First-principles data

formula, symmetry, system, method, remark, formation enthalpy [eV]
Mg4Au3Cu, R-3m, "neutral Cu vacancy, 32-atom cell, from the pure elements", HSE06, doubtful: it includes the strain energy of another functional's geometry, 0.10